{"formula": "monoclinic HfO2", "sg": "P21/c", "case": "Si on Hf's site next to Si on Hf's site, charge -1, spin 1/2, about C1 symmetry, nucleus: O with 3 Hf at 2.11 to 2.21 Å, 2.59 Å from the atom with the most spin", "xc": "HSE", "remark": "this charge is never the stable one", "¹⁷O A_iso [MHz]": -40.1, "electron–nuclear dipolar coupling constant T for ¹⁷O (A∥ = A_iso + 2T) [MHz]": -6.87, "¹⁷O quadrupole coupling constant [MHz]": 0.94, "η": 0.60, "Voronoi spin population of the atom [electrons]": 0.060, "site-projected net spin of s character (PAW sphere) [electrons]": 0.005}
{"formula": "clean β-Si3N4(0001) slab", "case": "surface Si atom (bonded to 3 N, and to C of the adsorbate; 0.2 Å below the adsorbate-free surface's top heavy atom; one of 2 alike) beside reacted GaEt3 (split into C2H5Ga (on N) and 2 × C2H5 (on Si)), surface coverage 0.67 nm⁻²", "xc": "PBEsol ΔSCF on r2SCAN+rVV10 geometries", "remark": "its lab check passed, but had no case like this; the surface is metastable, as it has a lower form; other products may be lower", "binding energy E_b of the silicon 2p3/2 level with respect to the vacuum level of the surface without adsorbates (calibrated to one measured line) [eV]": 106.59, "XPS chemical shift of Si 2p3/2 from the substrate component [eV]": -0.14}
{"formula": "amorphous ternary oxide containing indium and gallium in a mole ratio of 2 to 1", "case": "O atom (bonded to 2 In and 1 Ga; 3.89 Å from the defect) at an O vacancy holding one H (charge -1; as H on metal; the missing O was bonded to 2 In and 2 Ga; nearest metals In at 1.9 Å, Ga at 2.1 Å, In at 2.2 Å, Ga at 2.3 Å and Ga at 3.4 Å)", "xc": "LAK on r2SCAN geometries", "remark": "such values missed their lab check; a learned potential made the glass; it may ionize in a larger cell; metals trap two of the electrons, and in HSE06 such forms are almost never as stable as charge +1; includes a lasting rearrangement of the glass", "nuclear quadrupole coupling constant C_Q of ¹⁷O [MHz]": -3.29}
{"formula": "a-InGaZnO4 surface at a coverage of 6.9 OH/nm²", "case": "band of the bend of OH bonded to two Zn (mixed with the bend of OH bonded to Ga; the higher in wavenumber of 2 such; one mode per cell) at the reacting site before the step O-SiH2(NEt2)* + H2O → O-SiH2(OH)* + HNEt2 (earlier: SiH2(NEt2)2 binds at O-H and loses NEt2 as HNEt2), slab model with a cell area of 1.2 nm²", "xc": "r2SCAN+rVV10", "remark": "such values missed their lab check in r2SCAN+rVV10; one small patch, and a learned potential made the glass", "harmonic normal-mode frequency [cm⁻¹]": 883, "harmonic band position after H → D exchange [cm⁻¹]": 657}
{"formula": "β-gallium oxide", "case": "C substitutional on O (C_O), charge -1, spin 1/2, on the O site with 3 Ga at a mean 1.87 Å, about Cs symmetry, nucleus: O with 3 Ga at 1.87 to 1.94 Å, 3.06 Å from the atom with the most spin, mean of 2 alike", "xc": "HSE", "p-orbital spin population in the atom's PAW sphere [electrons]": 0.009}
{"formula": "α-cristobalite SiO2(101) slab with single (Q3) silanols at a coverage of 4.9 nm⁻²", "case": "C atom (in a molecule with no bond to the surface; bonded to 3 H and C; one of 3 alike) of intact adsorbed (3-aminopropyl)triethoxysilane, surface coverage 0.61 nm⁻²", "xc": "PBEsol ΔSCF on r2SCAN+rVV10 geometries", "remark": "not checked against measurements", "core-level C 1s binding-energy shift (relative to C bonded to 3 H and C in gaseous APTES) [eV]": -0.18}
{"formula": "ZnTe", "sg": "F-43m", "case": "in shear on (111) along [-1-12], other stresses relaxed", "xc": "GGA-PBEsol", "remark": "the same calculation in r2SCAN missed its lab check", "τ_ideal (true shear stress, first peak) [GPa]": 6.39}
{"formula": "4H-silicon carbide", "case": "Ca substitutional on C (Ca_C), 4H polytype, off-center Ca on the hexagonal C site, charge state +2, free-carrier scattering neglected, defect concentration 1×10²⁰ cm⁻³, directionally averaged", "xc": "PBEsol (partly with r2SCAN force constants) + T-matrix and Boltzmann transport", "remark": "the same calculation in r2SCAN missed its lab check on dopants that give free carriers; the defect's scattering is probably a little low; may not be converged in the phonon mesh; rough, as its electronic state depends on the k-points", "κ_ph at room temperature for a 20 nm phonon-boundary scattering length [W/(m·K)]": 21.3, "κ_ph at room temperature for a 100 nm phonon-boundary scattering length [W/(m·K)]": 39.7, "κ_ph at room temperature for a 1000 nm phonon-boundary scattering length [W/(m·K)]": 62.1}
{"formula": "a single Zn adatom on Si(100)-(2×1), with one OH and one H on each dimer, and every OH on the same side of the row", "xc": "r2SCAN+rVV10", "remark": "this method missed its lab check on metal adatoms; the adatom is only metastable, as it can react with the surface", "adatom binding energy relative to the free atom (negative = bound) [eV]": -0.315}
{"formula": "individual Ge atom on the (100) surface of Fe", "xc": "r2SCAN+rVV10", "remark": "this method missed its lab check on barriers", "ΔE_hop, easy direction [eV]": 1.268, "surface exchange barrier [eV]": 1.209}
{"formula": "zinc-blende gallium phosphide", "sg": "F-43m, #216", "case": "Si substitutional on P (Si_P), ground-state structure at each charge state q", "xc": "DD-r2SCAN", "remark": "not checked against measurements", "algebraically smallest eigenvalue of P_ij, the elastic dipole tensor, in the 0 charge state (positive if the crystal expands) [eV]": -1.8, "intermediate eigenvalue of the elastic dipole tensor in charge state 0 (positive for lattice expansion) [eV]": 4.5, "largest principal value of the elastic dipole tensor in charge state 0 (positive for lattice expansion) [eV]": 4.5}
{"formula": "amorphous In-Zn oxide (In:Zn = 1:5)", "case": "Zn atom (bonded to 4 O; 3.56 Å from the defect) at an O vacancy holding one H (charge +1; as H on metal; the missing O was bonded to 4 Zn; nearest metals Zn at 1.9 Å, Zn at 2.0 Å, Zn at 2.2 Å, Zn at 2.3 Å and Zn at 2.7 Å)", "xc": "r²SCAN", "remark": "such values missed their lab check; a learned potential made the glass", "⁶⁷Zn quadrupole coupling C_Q (eQV_zz/h) [MHz]": 17.0, "quadrupole asymmetry parameter η": 0.53}
{"formula": "orthorhombic (Pca2_1) HfO2(111) ferroelectric capacitor with Ru(0001) electrodes at zero bias", "case": "6 cation planes thick, hcp Ru strained to fit the film, abrupt single-domain model, polarization counted from cubic fluorite, with 1/2 O removed for each outermost cation at its top interface", "xc": "RPBE on r2SCAN+rVV10 geometries", "remark": "not checked against measurements", "shift in the average of the top and bottom electron barriers on switching the polarization from down to up [eV]": -0.18, "energy difference between polarization states (up minus down) [J/m2]": -0.17}
{"formula": "theta-alumina", "case": "Hf substitutional on Al complexed with interstitial H (Hf_Al–H_i), charge +1, spin 1/2, on the Al site with 6 O at a mean 1.93 Å, about Cs symmetry, nucleus: O with 2 Al at 1.77 to 1.82 Å and 1 Hf at 2.02 Å, 2.4 Å from the atom with the most spin, mean of 2 alike", "xc": "HSE", "remark": "this charge is never the stable one", "p-orbital spin population in the atom's PAW sphere [electrons]": 0.041}
{"formula": "wurtzite aluminum nitride", "case": "Hf substitutional on Al complexed with a Zn substitutional on Al (Hf_Al–Zn_Al), charge -1, spin 1/2, about Cs symmetry, nucleus: Zn with 4 N at 2.00 to 2.05 Å, part of the defect, 3.05 Å from the atom with the most spin", "xc": "HSE", "remark": "the isotropic part lacks core polarization", "⁶⁷Zn A-tensor principal value closest to zero [MHz]": -0.03, "⁶⁷Zn principal hyperfine coupling constant (intermediate in magnitude) [MHz]": -0.23, "largest-magnitude principal value of the ⁶⁷Zn hyperfine tensor [MHz]": -0.26}
{"formula": "an O vacancy with added 2 H near the interface of amorphous HfO2 on monolayer WS2", "case": "1.1 Å into the amorphous HfO2 from interface 1", "xc": "HSE06+D3(BJ)", "remark": "one site in one model; the passivant doesn't stay bonded at the defect; the defect moves or rebonds away from this site; this method missed its lab check", "E_t − E_V (+4/+2, ML WS2) [eV]": 1.64}
{"formula": "gas-phase proton-transfer reaction Ru(OH)Cl3 + H2O → Ru(OH)2Cl2 + HCl", "xc": "ωB97M-V//ωB97X-D3(BJ)", "remark": "this method missed its lab check on activation energies; the saddle lies below the separated products", "activation enthalpy at 298 K relative to the separated reactants on the singlet surface [kJ mol⁻¹]": -2.3}
{"formula": "amorphous 3:1:2 indium-gallium-zinc oxide", "case": "O atom (bonded to 2 In and 2 Zn; to 1 In and 3 Zn without the defect; 2.88 Å from the defect) at an O vacancy (charge +2; the missing O was bonded to 2 In, 1 Ga and 1 Zn; nearest metals In at 1.9 Å, Ga at 2.0 Å, In at 2.6 Å, In at 2.9 Å and Zn at 3.2 Å)", "xc": "LAK on r2SCAN geometries", "remark": "such values missed their lab check; a learned potential made the glass; includes a lasting rearrangement of the glass", "nuclear quadrupole coupling constant C_Q of ¹⁷O [MHz]": -1.79}
{"formula": "ZB gallium arsenide", "case": "B substitutional on Ga complexed with a Ga vacancy (B_Ga–V_Ga), spin-3/2 center with charge 0, near-Cs symmetry", "xc": "r2SCAN on HSE06 geometries", "remark": "the ground state is unsure", "combined contribution of all arsenic atoms to the net spin magnetisation [electrons]": 2.60, "combined contribution of all boron atoms to the net spin magnetisation [electrons]": 0.01, "combined contribution of all gallium atoms to the net spin magnetisation [electrons]": 0.39}
{"formula": "amorphous ternary oxide containing indium and zinc in a mole ratio of 2 to 1", "case": "O atom (bonded to 3 In; 3.58 Å from the defect) at an O vacancy (charge +2; the missing O was bonded to 3 In and 1 Zn; nearest metals In at 2.0 Å, Zn at 2.4 Å, In at 2.5 Å, In at 2.6 Å and Zn at 3.2 Å)", "xc": "r²SCAN", "remark": "such values missed their lab check; a learned potential made the glass", "nuclear quadrupole coupling constant C_Q of ¹⁷O [MHz]": 5.57, "quadrupole asymmetry parameter η": 0.30}
{"formula": "interstitial W in amorphous HfAl2O5", "case": "net charge +3, Fermi energy at midgap, cell average over ground-state sites", "xc": "r²SCAN", "remark": "not checked against measurements; a learned potential made the glass", "insertion energy relative to bulk W [eV]": 2.72, "solution energy referenced to the isolated W atom [eV]": -5.20}
{"formula": "gaseous InMe2(iPr)", "case": "name: isopropyldimethylindium", "xc": "binary-encounter-Bethe (BEB) theory on G0W0 levels//ωB97X-D3(BJ)", "remark": "not checked against measurements", "ionization rate constant K_iz for Maxwellian electrons at T_e = 2 eV [m³/s]": 6.7e-16, "ionization rate constant K_iz for Maxwellian electrons at T_e = 3 eV [m³/s]": 4.9e-15, "ionization rate constant K_iz for Maxwellian electrons at T_e = 5 eV [m³/s]": 3e-14, "ionization rate constant K_iz for Maxwellian electrons at T_e = 10 eV [m³/s]": 1.5e-13}
{"formula": "amorphous 10:1:1 indium-gallium-zinc oxide", "case": "O atom (bonded to 4 In; 2.84 Å from the defect) at an O vacancy (charge +2; the missing O was bonded to 3 In and 1 Ga; nearest metals Ga at 2.0 Å, In at 2.3 Å, In at 2.4 Å, In at 2.9 Å and In at 3.5 Å)", "xc": "LAK on r2SCAN geometries", "remark": "such values missed their lab check; a learned potential made the glass; includes a lasting rearrangement of the glass", "nuclear quadrupole coupling constant C_Q of ¹⁷O [MHz]": 1.67}
{"formula": "TiSi", "sg": "Pnma", "case": "Ge on Ti's site, rich limits set by the pure elements or spontaneous vacancies, ignoring other compounds", "xc": "optB86b-vdW on r2SCAN geometries", "remark": "not checked against measurements", "heat of solution of bulk germanium at the Ti-rich limit [eV]": 4.03, "heat of solution of bulk germanium at the Si-rich limit [eV]": 2.49}